Calculated properties

| crystal | symmetry | theory | average Bader volume of N [Å³] | average Bader volume of H [Å³] | average Bader volume of Si [Å³] | average Bader volume of C [Å³] |
|---|---|---|---|---|---|---|
| C<sub>6</sub>H<sub>20</sub>N<sub>4</sub>Si | P-1 | r2SCAN+rVV10 | 12.8 | 6.8 | 3.8 | 10.6 |